Sn2CGe (P3m1) by DFT (PBE) (remark: without LO-TO splitting) => top zone-centre optical mode 584 1/cm
Nb3Ca2NaO10 (P4/mmm) by MACE-MPA-0 (machine-learned potential) (remark: without LO-TO splitting) => top zone-centre optical mode 918 1/cm
Ga2PAs (Pmn21), +2% biaxial strain in the (001) plane by DFT (PBEsol) (remark: without LO-TO splitting) => top zone-centre optical mode 353 1/cm
SbI3Cl8 (P-1) by r²SCAN+D3(BJ)-ATM (remark: without LO-TO splitting) => top zone-centre optical mode 356 1/cm
ZrS2, sheet, +1.5% uniaxial strain along a shortest lattice vector by GFN1-xTB (tight binding) (remark: without LO-TO splitting) => top zone-centre optical mode 279 1/cm
WTiC2 (Pmm2) by DFT (PBEsol) (remark: without LO-TO splitting) => top zone-centre optical mode 639 1/cm
Al2NiCo (P4/mmm), at 4.5 GPa by DFT (PBEsol) (remark: without LO-TO splitting) => top zone-centre optical mode 400 1/cm
ScSrGeH (P-6m2) by r2SCAN meta-GGA (remark: without LO-TO splitting) => top zone-centre optical mode 693 1/cm
Al4PAs3 (Pmm2), +1% biaxial strain in the (001) plane by DFT (PBEsol) (remark: without LO-TO splitting) => top zone-centre optical mode 408 1/cm
molybdenum diselenide, free-standing 2D crystal, -1% biaxial strain in its plane by DFT (PBE) (remark: without LO-TO splitting) => top zone-centre optical mode 346 1/cm
GaIn3 (Cmmm), at 4 GPa by DFT-LDA (remark: without LO-TO splitting) => top zone-centre optical mode 148 1/cm
Mo2WSi6 (C222), +1% uniaxial strain along [100] by PET-MAD-S 1.6 (machine-learned potential) (remark: without LO-TO splitting) => top zone-centre optical mode 417 1/cm